First-principles data

Q: What does r²SCAN give for rutile GeO2 (P42/mnm)?
A: The Fröhlich coupling constant α for electrons is 1.13, the electron polaron stabilization energy is 99 meV, the electron effective mass including polaronic renormalisation is 0.33 m_e, the hole–LO-phonon Fröhlich coupling αh is 2.52, the hole polaron stabilization energy is 227 meV and the h⁺ polaron eff. mass is 2.3 m_e.